Relaxed structures from a DFT study of an Al vacancy near the interface of pseudomorphic Al0.25Ga0.75N on GaN(0001)

They can include metastable forms and reference structures, such as a clean host or a free molecule. Learned potentials proposed many of the starting structures, and made any amorphous part.

A periodic cell (Al19Ga140N160, net moment 3 μB), relaxed in r2SCAN:
319
Lattice="12.7344 0 0 0 11.0283 0 0 0 25.7721" pbc="T T T"
N -0.001 1.839 0.713
N 3.182 1.837 0.667
N 6.366 1.839 0.713
N 9.55 1.837 0.669
N 1.589 4.593 0.713
N 4.776 4.593 0.713
N 7.956 4.594 0.714
N 11.143 4.594 0.714
N 3.182 7.354 0.714
N 6.366 7.352 0.668
N 9.55 7.354 0.714
N 12.733 7.352 0.669
N 1.592 10.108 0.713
N 4.772 10.108 0.713
N 7.959 10.108 0.714
N 11.14 10.108 0.714
Ga 1.596 0.921 1.338
Ga 4.769 0.921 1.338
Ga 7.963 0.921 1.338
Ga 11.136 0.921 1.338
Ga -0.001 3.675 1.35
Ga 3.182 3.669 1.338
Ga 6.365 3.675 1.35
Ga 9.549 3.67 1.338
Ga 1.585 6.435 1.338
Ga 4.779 6.435 1.338
Ga 7.953 6.436 1.339
Ga 11.146 6.436 1.339
Ga -0.001 9.184 1.338
Ga 3.182 9.19 1.349
Ga 6.366 9.184 1.338
Ga 9.549 9.19 1.351
N 1.592 0.919 3.293
N 4.772 0.919 3.293
N 7.959 0.919 3.293
N 11.139 0.919 3.293
N 3.182 3.673 3.293
N 6.366 3.675 3.301
N 9.549 3.673 3.293
N 12.733 3.675 3.301
N 1.588 6.434 3.293
N 4.776 6.434 3.293
N 7.956 6.434 3.294
N 11.143 6.434 3.294
N 3.182 9.19 3.3
N 6.366 9.188 3.293
N 9.549 9.19 3.301
N 12.733 9.188 3.294
Ga 3.182 1.837 3.934
Ga 6.366 1.836 3.93
Ga 9.549 1.838 3.934
Ga 12.733 1.836 3.93
Ga 1.591 4.595 3.93
Ga 4.773 4.595 3.93
Ga 7.959 4.595 3.93
Ga 11.14 4.595 3.93
Ga 3.182 7.35 3.929
Ga 6.366 7.352 3.934
Ga 9.549 7.351 3.932
Ga 12.733 7.352 3.934
Ga 1.589 10.109 3.93
Ga 4.775 10.109 3.93
Ga 7.957 10.109 3.931
Ga 11.142 10.109 3.931
N 3.182 1.837 5.887
N 6.366 1.837 5.885
N 9.55 1.838 5.887
N 12.733 1.837 5.885
N 1.591 4.595 5.885
N 4.774 4.595 5.885
N 7.959 4.595 5.885
N 11.14 4.595 5.885
N 3.182 7.351 5.884
N 6.366 7.351 5.887
N 9.55 7.352 5.887
N 12.733 7.351 5.887
N 1.59 10.108 5.886
N 4.775 10.108 5.885
N 7.958 10.109 5.886
N 11.141 10.109 5.886
Ga 1.59 0.918 6.521
Ga 4.774 0.918 6.521
Ga 7.958 0.918 6.522
Ga 11.141 0.918 6.522
Ga 3.182 3.676 6.521
Ga 6.367 3.676 6.52
Ga 9.549 3.676 6.523
Ga 12.732 3.676 6.52
Ga 1.591 6.433 6.522
Ga 4.774 6.433 6.522
Ga 7.958 6.433 6.524
Ga 11.14 6.433 6.524
Ga 3.182 9.188 6.52
Ga 6.367 9.19 6.523
Ga 9.549 9.19 6.525
Ga 12.732 9.19 6.523
N 1.59 0.918 8.477
N 4.774 0.918 8.476
N 7.958 0.918 8.476
N 11.14 0.918 8.476
N 3.182 3.676 8.476
N 6.368 3.677 8.474
N 9.549 3.676 8.477
N 12.731 3.677 8.474
N 1.59 6.434 8.475
N 4.774 6.434 8.475
N 7.958 6.433 8.478
N 11.14 6.433 8.478
N 3.182 9.186 8.475
N 6.367 9.189 8.476
N 9.549 9.191 8.481
N 12.731 9.189 8.476
Ga 3.182 1.837 9.106
Ga 6.368 1.838 9.11
Ga 9.549 1.838 9.114
Ga 12.731 1.838 9.11
Ga 1.589 4.596 9.11
Ga 4.776 4.596 9.11
Ga 7.959 4.596 9.116
Ga 11.14 4.596 9.116
Ga 3.182 7.349 9.117
Ga 6.366 7.352 9.114
Ga 9.549 7.352 9.117
Ga 12.733 7.352 9.114
Ga 1.59 10.106 9.11
Ga 4.775 10.106 9.11
Ga 7.956 10.11 9.117
Ga 11.143 10.11 9.117
N 3.183 1.837 11.068
N 6.368 1.84 11.061
N 9.55 1.839 11.066
N 12.731 1.84 11.061
N 1.588 4.595 11.061
N 4.777 4.595 11.061
N 7.961 4.598 11.072
N 11.138 4.598 11.072
N 3.182 7.344 11.073
N 6.366 7.352 11.066
N 9.55 7.352 11.073
N 12.733 7.352 11.066
N 1.591 10.104 11.062
N 4.773 10.105 11.062
N 7.954 10.112 11.073
N 11.145 10.112 11.073
Ga 1.597 0.922 11.695
Ga 4.767 0.921 11.697
Ga 7.956 0.923 11.711
Ga 11.142 0.923 11.711
Ga 3.182 3.667 11.695
Ga 6.366 3.676 11.697
Ga 9.549 3.674 11.71
Ga 12.733 3.676 11.697
Ga 1.587 6.429 11.712
Ga 4.777 6.429 11.712
Ga 7.956 6.435 11.71
Ga 11.142 6.435 11.71
Ga 0.001 9.189 11.712
Ga 3.182 9.187 11.698
Ga 6.363 9.189 11.712
Ga 9.549 9.193 11.701
N 1.413 0.815 13.602
N 4.948 0.816 13.603
N 6.376 3.682 13.648
N 12.722 3.682 13.648
N 3.181 3.881 13.602
N 3.182 9.176 13.648
N 9.549 9.193 13.649
N 8.002 0.94 13.671
N 11.096 0.94 13.671
N 9.549 3.642 13.672
N 1.548 6.461 13.672
N 4.817 6.462 13.672
N 7.933 6.45 13.671
N 11.166 6.45 13.671
N 6.377 9.143 13.672
N 12.722 9.142 13.672
Al 9.549 1.844 14.279
Ga 6.385 1.859 14.305
Ga 12.711 1.86 14.306
Ga 1.558 4.601 14.306
Ga 4.805 4.602 14.305
Ga 7.965 4.599 14.29
Ga 11.133 4.599 14.291
Ga 3.182 7.338 14.288
Al 12.722 7.349 14.279
Al 6.377 7.35 14.279
Ga 9.549 7.357 14.289
Ga 1.597 10.074 14.305
Ga 4.767 10.077 14.304
Ga 7.958 10.114 14.286
Ga 11.141 10.113 14.286
N 9.55 1.841 16.173
N 7.928 4.577 16.248
N 11.17 4.577 16.248
N 3.182 7.385 16.247
N 6.371 7.351 16.173
N 9.55 7.389 16.246
N 12.728 7.35 16.173
N 7.99 10.093 16.245
N 11.109 10.093 16.245
N 6.376 1.878 16.252
N 12.722 1.878 16.253
N 1.549 4.584 16.253
N 4.815 4.584 16.252
N 1.619 10.078 16.252
N 4.745 10.078 16.252
N 3.182 1.837 16.385
Ga 1.571 0.907 16.838
Ga 4.793 0.906 16.838
Ga 3.182 3.698 16.838
Al 9.549 9.191 16.846
Ga 7.97 0.922 16.854
Ga 11.129 0.921 16.854
Al 6.369 3.677 16.856
Ga 9.549 3.67 16.855
Al 12.729 3.677 16.857
Ga 1.581 6.443 16.855
Ga 4.784 6.443 16.854
Ga 7.954 6.436 16.854
Ga 11.144 6.436 16.854
Al 3.182 9.186 16.855
Ga 6.373 9.179 16.854
Ga 12.726 9.178 16.854
N 6.367 3.677 18.744
N 12.731 3.676 18.745
N 3.182 9.188 18.743
N 9.549 9.19 18.738
N 1.613 0.932 18.81
N 4.751 0.931 18.81
N 7.993 0.938 18.81
N 11.105 0.937 18.81
N 3.182 3.65 18.81
N 9.549 3.638 18.811
N 1.556 6.455 18.81
N 4.809 6.455 18.81
N 7.926 6.451 18.81
N 11.173 6.452 18.81
N 12.73 9.15 18.809
N 6.369 9.15 18.809
Al 3.182 1.838 19.391
Ga 6.369 1.844 19.415
Al 9.549 1.838 19.415
Ga 12.73 1.844 19.416
Ga 1.583 4.594 19.416
Ga 4.782 4.595 19.415
Ga 7.953 4.592 19.417
Ga 11.145 4.592 19.417
Ga 3.182 7.357 19.416
Al 6.368 7.352 19.414
Ga 9.549 7.359 19.415
Al 12.731 7.352 19.415
Ga 1.594 10.102 19.415
Ga 4.77 10.102 19.415
Ga 7.965 10.105 19.415
Ga 11.134 10.105 19.415
N 3.182 1.838 21.288
N 9.55 1.838 21.303
N 6.367 7.352 21.302
N 12.733 7.352 21.302
N 6.367 1.876 21.372
N 12.732 1.876 21.372
N 1.557 4.576 21.372
N 4.808 4.576 21.372
N 7.925 4.576 21.373
N 11.173 4.576 21.373
N 3.182 7.389 21.372
N 9.55 7.39 21.372
N 1.623 10.089 21.372
N 4.741 10.088 21.372
N 7.991 10.09 21.372
N 11.108 10.09 21.372
Ga 1.599 0.923 21.971
Ga 4.766 0.923 21.97
Ga 7.964 0.922 21.976
Ga 11.134 0.922 21.976
Ga 3.182 3.666 21.971
Al 6.366 3.676 21.976
Ga 9.549 3.668 21.977
Al 12.732 3.676 21.977
Ga 1.584 6.436 21.977
Ga 4.781 6.437 21.977
Ga 7.952 6.437 21.977
Ga 11.147 6.437 21.977
Al 3.182 9.189 21.976
Ga 6.366 9.182 21.976
Al 9.549 9.19 21.977
Ga 12.732 9.182 21.976
N 1.626 0.939 23.928
N 4.739 0.939 23.928
N 7.992 0.939 23.932
N 11.106 0.938 23.932
N 3.182 3.634 23.928
N 9.549 3.635 23.932
N 6.366 3.676 23.868
N 12.733 3.676 23.868
N 1.555 6.453 23.932
N 4.809 6.453 23.932
N 7.923 6.453 23.932
N 11.176 6.453 23.932
N 6.366 9.149 23.931
N 12.733 9.149 23.931
N 3.182 9.19 23.868
N 9.549 9.19 23.869
Ga -0.001 1.841 24.533
Al 3.182 1.837 24.541
Ga 6.365 1.841 24.533
Al 9.549 1.837 24.543
Ga 1.587 4.592 24.533
Ga 4.777 4.592 24.533
Ga 7.954 4.592 24.535
Ga 11.145 4.592 24.535
Ga 3.182 7.356 24.534
Al 6.366 7.352 24.543
Ga 9.549 7.356 24.535
Al 12.733 7.352 24.543
Ga 1.594 10.107 24.533
Ga 4.77 10.107 24.533
Ga 7.961 10.107 24.534
Ga 11.137 10.106 24.534

A periodic cell (Al19Ga140N160, charge +1, net moment 4 μB), relaxed in r2SCAN:
319
Lattice="12.7344 0 0 0 11.0283 0 0 0 25.7721" pbc="T T T"
N -0.001 1.839 0.716
N 3.183 1.837 0.671
N 6.366 1.839 0.716
N 9.55 1.837 0.671
N 1.589 4.593 0.717
N 4.776 4.593 0.716
N 7.956 4.594 0.716
N 11.143 4.594 0.716
N -0.001 7.352 0.671
N 3.183 7.354 0.717
N 6.366 7.352 0.671
N 9.55 7.354 0.716
N 1.592 10.108 0.716
N 4.773 10.108 0.716
N 7.96 10.108 0.716
N 11.14 10.108 0.716
Ga 1.596 0.922 1.341
Ga 4.769 0.922 1.341
Ga 7.963 0.921 1.34
Ga 11.136 0.921 1.34
Ga 3.182 3.669 1.341
Ga 9.55 3.67 1.34
Ga 1.585 6.435 1.34
Ga 4.78 6.435 1.34
Ga 7.953 6.436 1.34
Ga 11.146 6.436 1.34
Ga -0.001 9.184 1.34
Ga 6.366 9.184 1.34
Ga -0.001 3.675 1.352
Ga 6.366 3.675 1.352
Ga 3.182 9.19 1.352
Ga 9.55 9.189 1.352
N 1.593 0.92 3.296
N 4.772 0.92 3.296
N 7.959 0.919 3.295
N 11.139 0.919 3.295
N 3.182 3.673 3.296
N 6.366 3.675 3.304
N 9.55 3.673 3.295
N 12.733 3.675 3.303
N 1.588 6.433 3.295
N 4.776 6.433 3.295
N 7.956 6.434 3.295
N 11.143 6.434 3.295
N -0.001 9.188 3.296
N 3.182 9.19 3.303
N 6.366 9.188 3.296
N 9.55 9.189 3.302
Ga 3.182 1.837 3.933
Ga 6.366 1.836 3.929
Ga 9.55 1.838 3.932
Ga 12.733 1.836 3.929
Ga 1.591 4.595 3.929
Ga 4.773 4.595 3.929
Ga 7.959 4.596 3.928
Ga 11.14 4.596 3.928
Ga 3.183 7.35 3.927
Ga 6.367 7.351 3.932
Ga 9.55 7.351 3.929
Ga 12.733 7.351 3.932
Ga 1.589 10.109 3.929
Ga 4.776 10.109 3.929
Ga 7.957 10.109 3.928
Ga 11.142 10.109 3.928
N -0.001 1.837 5.887
N 3.183 1.837 5.891
N 6.366 1.837 5.887
N 9.55 1.838 5.887
N 1.591 4.595 5.887
N 4.774 4.595 5.887
N 7.959 4.596 5.885
N 11.14 4.596 5.885
N 3.183 7.351 5.884
N 6.367 7.351 5.887
N 9.55 7.352 5.886
N 12.732 7.351 5.887
N 1.59 10.109 5.887
N 4.775 10.109 5.887
N 7.959 10.108 5.885
N 11.141 10.108 5.885
Ga 1.589 0.918 6.516
Ga 4.775 0.918 6.516
Ga 7.959 0.917 6.515
Ga 11.14 0.917 6.515
Ga 3.182 3.676 6.516
Ga 6.368 3.677 6.513
Ga 9.55 3.676 6.517
Ga 12.731 3.677 6.513
Ga 1.59 6.434 6.515
Ga 4.774 6.434 6.515
Ga 7.959 6.432 6.518
Ga 11.14 6.432 6.518
Ga 3.182 9.188 6.513
Ga 6.368 9.189 6.515
Ga 9.55 9.189 6.518
Ga 12.731 9.189 6.515
N 1.59 0.918 8.48
N 4.775 0.918 8.48
N 7.96 0.917 8.473
N 11.139 0.917 8.473
N 3.182 3.676 8.48
N 6.37 3.678 8.472
N 9.55 3.676 8.475
N 12.729 3.678 8.472
N 1.59 6.435 8.473
N 4.775 6.435 8.473
N 7.959 6.433 8.476
N 11.14 6.433 8.476
N 3.182 9.185 8.473
N 6.369 9.189 8.473
N 9.55 9.19 8.479
N 12.73 9.189 8.473
Ga 3.182 1.837 9.092
Ga 6.373 1.84 9.096
Ga 9.55 1.839 9.103
Ga 12.726 1.84 9.096
Ga 1.584 4.599 9.096
Ga 4.781 4.599 9.096
Ga 7.961 4.597 9.107
Ga 11.138 4.597 9.107
Ga 3.182 7.348 9.107
Ga 6.369 7.351 9.104
Ga 9.55 7.351 9.108
Ga 12.731 7.351 9.104
Ga 1.589 10.101 9.096
Ga 4.776 10.101 9.096
Ga 7.958 10.109 9.107
Ga 11.141 10.109 9.107
N 3.183 1.837 11.082
N 6.373 1.841 11.055
N 9.55 1.84 11.061
N 12.726 1.841 11.055
N 1.584 4.599 11.055
N 4.781 4.599 11.055
N 7.962 4.597 11.069
N 11.138 4.597 11.069
N 3.183 7.345 11.07
N 6.369 7.351 11.061
N 9.55 7.351 11.069
N 12.731 7.351 11.061
N 1.59 10.099 11.055
N 4.775 10.099 11.055
N 7.955 10.112 11.069
N 11.144 10.112 11.069
Ga 1.584 0.914 11.653
Ga 4.781 0.914 11.653
Ga 7.962 0.92 11.698
Ga 11.137 0.92 11.698
Ga 3.183 3.683 11.653
Ga 6.37 3.677 11.686
Ga 9.55 3.674 11.702
Ga 12.729 3.677 11.686
Ga 1.585 6.435 11.698
Ga 4.78 6.435 11.698
Ga 7.959 6.434 11.702
Ga 11.14 6.434 11.702
Ga 3.182 9.186 11.686
Ga 6.369 9.185 11.698
Ga 9.55 9.19 11.692
Ga 12.73 9.185 11.698
N 1.359 0.784 13.577
N 5.006 0.783 13.576
N 6.375 3.68 13.643
N 12.723 3.68 13.643
N 3.182 3.945 13.577
N 3.182 9.18 13.644
N 9.55 9.19 13.643
N 8.005 0.934 13.664
N 11.094 0.935 13.664
N 9.549 3.64 13.667
N 7.933 6.449 13.667
N 11.166 6.449 13.667
N 1.549 6.467 13.666
N 4.816 6.468 13.666
N 6.381 9.141 13.664
N 12.717 9.141 13.664
Al 9.55 1.844 14.276
Ga 6.42 1.869 14.311
Ga 12.679 1.869 14.311
Ga 1.533 4.625 14.312
Ga 4.83 4.625 14.311
Ga 7.971 4.602 14.289
Ga 11.127 4.602 14.289
Ga 3.182 7.339 14.288
Al 6.383 7.349 14.276
Al 12.716 7.349 14.276
Ga 9.55 7.355 14.287
Ga 1.588 10.044 14.311
Ga 4.776 10.043 14.311
Ga 7.964 10.109 14.286
Ga 11.135 10.109 14.286
N 9.55 1.841 16.169
N 7.927 4.576 16.244
N 11.172 4.576 16.244
N 3.182 7.386 16.244
N 6.371 7.35 16.169
N 9.55 7.387 16.243
N 12.728 7.35 16.169
N 7.99 10.092 16.242
N 11.109 10.092 16.242
N 6.376 1.878 16.251
N 12.723 1.878 16.251
N 1.55 4.583 16.251
N 4.814 4.584 16.251
N 1.619 10.079 16.25
N 4.745 10.078 16.251
N 3.182 1.837 16.45
Al 9.549 9.188 16.848
Ga 1.546 0.893 16.865
Ga 4.818 0.893 16.865
Ga 7.976 0.918 16.86
Ga 11.123 0.918 16.86
Ga 3.182 3.726 16.865
Al 6.372 3.679 16.863
Ga 9.549 3.67 16.858
Al 12.726 3.679 16.863
Ga 1.579 6.449 16.861
Ga 4.786 6.449 16.861
Ga 7.956 6.435 16.857
Ga 11.143 6.435 16.857
Al 3.182 9.184 16.863
Ga 6.379 9.174 16.86
Ga 12.719 9.174 16.86
N 6.367 3.676 18.745
N 12.732 3.676 18.746
N 3.182 9.188 18.745
N 9.549 9.19 18.737
N 1.614 0.932 18.818
N 4.751 0.931 18.818
N 7.993 0.937 18.809
N 11.106 0.937 18.809
N 3.182 3.649 18.818
N 9.549 3.637 18.809
N 1.556 6.454 18.81
N 4.809 6.454 18.81
N 7.926 6.451 18.808
N 11.173 6.451 18.808
N 6.368 9.15 18.809
N 12.73 9.15 18.809
Al 3.183 1.837 19.409
Ga 6.374 1.847 19.427
Al 9.55 1.839 19.421
Ga 12.725 1.847 19.427
Ga 1.578 4.596 19.428
Ga 4.787 4.597 19.428
Ga 7.955 4.593 19.423
Ga 11.144 4.593 19.423
Ga 3.182 7.356 19.425
Al 6.37 7.351 19.42
Ga 9.55 7.359 19.42
Al 12.73 7.351 19.42
Ga 1.594 10.096 19.427
Ga 4.771 10.096 19.427
Ga 7.966 10.105 19.422
Ga 11.133 10.104 19.422
N 3.183 1.837 21.296
N 9.55 1.838 21.304
N 6.367 7.352 21.304
N 12.733 7.352 21.304
N 6.367 1.875 21.376
N 12.732 1.875 21.375
N 1.557 4.576 21.376
N 4.808 4.576 21.376
N 7.926 4.576 21.374
N 11.174 4.576 21.374
N 3.183 7.389 21.375
N 9.55 7.39 21.372
N 1.623 10.089 21.375
N 4.742 10.088 21.375
N 7.991 10.09 21.373
N 11.108 10.09 21.373
Ga 1.598 0.923 21.981
Ga 4.767 0.923 21.981
Ga 7.966 0.921 21.984
Ga 11.133 0.921 21.984
Ga 3.182 3.667 21.981
Al 6.367 3.676 21.984
Ga 9.55 3.668 21.983
Al 12.732 3.676 21.984
Ga 1.583 6.438 21.985
Ga 4.782 6.438 21.985
Ga 7.952 6.437 21.982
Ga 11.147 6.437 21.982
Al 3.182 9.189 21.984
Ga 6.368 9.181 21.984
Al 9.55 9.189 21.982
Ga 12.731 9.181 21.983
N 1.626 0.939 23.933
N 4.739 0.939 23.933
N 7.993 0.939 23.934
N 11.107 0.938 23.934
N 3.182 3.635 23.933
N 9.55 3.635 23.934
N 6.366 3.676 23.872
N 12.733 3.676 23.872
N 1.556 6.453 23.935
N 4.809 6.453 23.935
N 7.923 6.453 23.934
N 11.176 6.453 23.934
N 6.366 9.149 23.934
N 12.733 9.149 23.934
N 3.182 9.19 23.872
N 9.549 9.19 23.87
Ga -0.001 1.842 24.539
Al 3.183 1.837 24.547
Ga 6.366 1.842 24.539
Al 9.55 1.838 24.548
Ga 1.587 4.592 24.539
Ga 4.778 4.592 24.539
Ga 7.954 4.593 24.539
Ga 11.145 4.593 24.539
Ga 3.183 7.356 24.54
Al 6.367 7.352 24.548
Ga 9.55 7.356 24.539
Al 12.733 7.352 24.548
Ga 1.594 10.107 24.539
Ga 4.771 10.107 24.539
Ga 7.962 10.106 24.539
Ga 11.137 10.106 24.539

A periodic cell (Al19Ga140N160, charge +3), relaxed in r2SCAN:
319
Lattice="12.7344 0 0 0 11.0283 0 0 0 25.7721" pbc="T T T"
N 0.002 1.836 0.72
N 3.185 1.834 0.676
N 6.368 1.836 0.72
N 9.552 1.833 0.673
N 1.593 4.589 0.722
N 4.778 4.589 0.722
N 7.958 4.589 0.719
N 11.147 4.589 0.719
N 0.003 7.347 0.675
N 3.185 7.349 0.719
N 6.367 7.347 0.675
N 9.552 7.35 0.721
N 1.595 10.105 0.719
N 4.775 10.105 0.719
N 7.962 10.104 0.719
N 11.143 10.104 0.719
Ga 1.598 0.918 1.343
Ga 4.771 0.918 1.343
Ga 7.966 0.918 1.341
Ga 11.138 0.918 1.341
Ga 3.185 3.666 1.345
Ga 9.552 3.665 1.341
Ga 1.588 6.432 1.343
Ga 4.782 6.432 1.343
Ga 7.955 6.432 1.341
Ga 11.149 6.432 1.341
Ga 0.001 9.181 1.34
Ga 6.369 9.181 1.34
Ga 0.001 3.672 1.355
Ga 6.369 3.672 1.355
Ga 3.185 9.187 1.351
Ga 9.552 9.187 1.354
N 1.596 0.922 3.305
N 4.774 0.922 3.305
N 7.963 0.921 3.301
N 11.141 0.921 3.301
N 0.002 3.678 3.312
N 3.185 3.676 3.309
N 6.368 3.678 3.312
N 9.552 3.674 3.302
N 1.591 6.435 3.306
N 4.779 6.435 3.306
N 7.959 6.435 3.301
N 11.145 6.435 3.301
N 0.001 9.191 3.301
N 3.185 9.192 3.307
N 6.369 9.191 3.301
N 9.552 9.193 3.31
Ga 3.185 1.839 3.935
Ga 6.371 1.837 3.926
Ga 9.552 1.839 3.934
Ga 12.733 1.837 3.926
Ga 1.593 4.598 3.931
Ga 4.777 4.598 3.931
Ga 7.963 4.598 3.927
Ga 11.141 4.598 3.927
Ga 3.185 7.356 3.926
Ga 6.371 7.356 3.93
Ga 9.552 7.354 3.928
Ga 12.733 7.356 3.93
Ga 1.592 10.109 3.926
Ga 4.778 10.109 3.926
Ga 7.96 10.112 3.93
Ga 11.144 10.112 3.93
N 3.185 1.846 5.91
N 6.372 1.842 5.894
N 9.552 1.843 5.901
N 12.733 1.842 5.894
N 1.592 4.602 5.908
N 4.778 4.603 5.908
N 7.962 4.602 5.895
N 11.142 4.602 5.895
N 3.185 7.365 5.896
N 6.372 7.364 5.895
N 9.552 7.36 5.894
N 12.732 7.364 5.895
N 1.593 10.114 5.894
N 4.777 10.114 5.894
N 7.96 10.118 5.898
N 11.145 10.118 5.898
Ga 1.584 0.92 6.505
Ga 4.785 0.92 6.505
Ga 7.962 0.925 6.522
Ga 11.142 0.925 6.522
Ga 3.185 3.686 6.51
Ga 6.378 3.677 6.507
Ga 9.552 3.681 6.516
Ga 12.726 3.676 6.507
Ga 7.963 6.442 6.513
Ga 11.142 6.442 6.513
Ga 1.59 6.452 6.502
Ga 4.78 6.452 6.502
Ga 0 9.201 6.519
Ga 3.185 9.204 6.52
Ga 6.37 9.201 6.519
Ga 9.552 9.198 6.516
N 1.585 0.923 8.479
N 4.784 0.923 8.479
N 7.956 0.933 8.496
N 11.148 0.933 8.496
N 3.185 3.694 8.526
N 6.38 3.675 8.49
N 9.552 3.683 8.486
N 12.724 3.675 8.49
N 7.96 6.445 8.483
N 11.144 6.445 8.483
N 1.589 6.462 8.477
N 4.781 6.462 8.477
N 0.004 9.21 8.492
N 3.185 9.211 8.5
N 6.366 9.21 8.492
N 9.552 9.203 8.487
Ga 3.185 1.812 9.035
Ga 1.555 4.633 9.039
Ga 4.815 4.633 9.039
Ga 0.005 1.837 9.119
Ga 6.365 1.837 9.119
Ga 9.552 1.846 9.111
Ga 7.971 4.611 9.1
Ga 11.133 4.61 9.1
Ga 3.185 7.372 9.094
Ga 6.38 7.377 9.1
Ga 9.552 7.366 9.104
Ga 12.725 7.376 9.1
Ga 1.59 10.124 9.122
Ga 4.78 10.124 9.122
Ga 7.963 10.122 9.11
Ga 11.141 10.122 9.11
N 3.185 1.86 11.045
N 0.036 1.835 11.114
N 6.334 1.835 11.114
N 9.552 1.843 11.082
N 1.572 4.63 11.068
N 4.798 4.631 11.069
N 7.961 4.609 11.072
N 11.144 4.609 11.072
N 0.001 7.379 11.07
N 3.185 7.365 11.068
N 6.37 7.379 11.07
N 9.552 7.364 11.073
N 7.957 10.126 11.078
N 11.147 10.126 11.078
N 1.603 10.153 11.11
N 4.767 10.153 11.11
Ga 3.185 3.71 11.254
Ga 7.955 0.926 11.711
Ga 11.149 0.926 11.711
Ga 1.647 0.954 11.746
Ga 4.723 0.954 11.746
Ga 6.384 3.68 11.669
Ga 9.552 3.682 11.688
Ga 12.72 3.679 11.669
Ga 1.586 6.475 11.676
Ga 4.783 6.475 11.676
Ga 7.962 6.452 11.696
Ga 11.142 6.452 11.696
Ga 0.001 9.22 11.704
Ga 3.185 9.201 11.699
Ga 6.368 9.22 11.704
Ga 9.552 9.204 11.694
N 0.005 3.663 13.624
N 6.365 3.664 13.624
N 3.185 9.144 13.646
N 9.552 9.21 13.647
N 7.936 0.957 13.68
N 11.168 0.956 13.68
N 9.553 3.635 13.656
N 1.56 6.474 13.651
N 4.81 6.475 13.651
N 7.923 6.46 13.666
N 11.181 6.46 13.666
N 0.025 9.201 13.672
N 6.345 9.203 13.672
N 1.893 0.975 13.801
N 4.476 0.976 13.802
N 3.185 1.691 14.334
Al 9.553 1.834 14.277
Ga 0.066 1.852 14.324
Ga 6.305 1.852 14.324
Ga 8.006 4.606 14.29
Ga 11.099 4.606 14.29
Ga 3.185 7.343 14.314
Al 6.396 7.408 14.276
Ga 9.552 7.371 14.29
Al 12.709 7.408 14.276
Ga 1.646 10.075 14.328
Ga 4.723 10.075 14.328
Ga 7.958 10.124 14.298
Ga 11.146 10.124 14.298
Ga 1.286 4.776 14.385
Ga 5.085 4.777 14.386
N 3.185 1.72 15.89
N 9.552 1.821 16.16
N 0.013 1.852 16.244
N 6.357 1.853 16.244
N 1.56 4.551 16.221
N 4.81 4.552 16.221
N 7.925 4.557 16.23
N 11.18 4.558 16.23
N 0.006 7.326 16.158
N 6.364 7.327 16.158
N 3.185 7.356 16.247
N 9.552 7.372 16.237
N 7.989 10.074 16.242
N 11.115 10.074 16.243
N 1.626 10.037 16.256
N 4.744 10.037 16.256
Ga 3.185 3.603 16.747
Ga 1.584 0.859 16.814
Ga 4.786 0.859 16.814
Ga 7.975 0.899 16.861
Ga 11.129 0.898 16.861
Al 6.391 3.639 16.873
Ga 9.552 3.647 16.864
Al 12.713 3.639 16.873
Ga 1.588 6.444 16.889
Ga 4.782 6.445 16.889
Ga 7.959 6.421 16.862
Ga 11.145 6.421 16.862
Al 3.185 9.155 16.881
Ga 6.382 9.156 16.872
Al 9.552 9.174 16.856
Ga 12.722 9.156 16.872
N 3.185 3.588 18.701
N 0 3.657 18.733
N 6.37 3.657 18.733
N 3.185 9.159 18.747
N 9.552 9.173 18.735
N 1.64 0.919 18.753
N 4.73 0.919 18.753
N 7.991 0.921 18.8
N 11.113 0.921 18.8
N 9.552 3.622 18.801
N 1.561 6.425 18.809
N 4.809 6.425 18.809
N 7.927 6.433 18.801
N 11.178 6.434 18.801
N 0.001 9.13 18.808
N 6.369 9.13 18.808
Ga 0.006 1.821 19.414
Al 3.185 1.812 19.398
Ga 6.364 1.821 19.414
Al 9.552 1.821 19.422
Ga 1.595 4.557 19.405
Ga 4.776 4.557 19.405
Ga 7.958 4.577 19.43
Ga 11.147 4.577 19.43
Ga 3.185 7.335 19.443
Al 6.373 7.331 19.43
Ga 9.552 7.344 19.427
Al 12.731 7.331 19.43
Ga 1.6 10.084 19.42
Ga 4.77 10.084 19.42
Ga 7.969 10.087 19.428
Ga 11.135 10.087 19.428
N 3.185 1.824 21.275
N 9.552 1.823 21.299
N 1.569 4.554 21.348
N 4.801 4.554 21.348
N 0.003 7.335 21.304
N 6.367 7.335 21.304
N 0.007 1.858 21.356
N 6.364 1.858 21.356
N 7.926 4.56 21.369
N 11.178 4.561 21.369
N 3.185 7.372 21.376
N 9.552 7.374 21.37
N 1.627 10.079 21.361
N 4.744 10.079 21.361
N 7.993 10.075 21.37
N 11.112 10.075 21.37
Ga 1.603 0.91 21.982
Ga 4.767 0.909 21.982
Ga 7.966 0.909 21.983
Ga 11.138 0.908 21.983
Ga 3.185 3.648 21.984
Al 0.005 3.659 21.976
Al 6.365 3.659 21.976
Ga 9.552 3.652 21.988
Ga 1.586 6.416 21.985
Ga 4.784 6.416 21.985
Ga 7.954 6.422 21.99
Ga 11.15 6.423 21.99
Ga 0.002 9.168 21.986
Al 3.185 9.178 21.983
Ga 6.368 9.168 21.986
Al 9.552 9.176 21.987
N 1.63 0.93 23.929
N 4.74 0.93 23.929
N 7.993 0.93 23.931
N 11.111 0.93 23.931
N 3.185 3.624 23.93
N 9.552 3.627 23.934
N 0.004 3.666 23.864
N 6.366 3.666 23.864
N 1.559 6.439 23.932
N 4.811 6.439 23.932
N 7.926 6.443 23.936
N 11.179 6.443 23.936
N 0.003 9.14 23.933
N 6.367 9.14 23.933
N 3.185 9.18 23.868
N 9.552 9.18 23.872
Ga 0.003 1.834 24.54
Ga 6.368 1.834 24.54
Al 9.552 1.829 24.548
Ga 1.589 4.581 24.543
Ga 4.781 4.581 24.543
Ga 7.955 4.582 24.54
Ga 11.15 4.582 24.54
Al 0.002 7.342 24.549
Ga 3.185 7.346 24.54
Al 6.368 7.342 24.549
Ga 9.552 7.348 24.544
Ga 1.598 10.098 24.541
Ga 4.772 10.098 24.541
Ga 7.964 10.098 24.541
Ga 11.14 10.098 24.541
Al 3.185 1.828 24.551
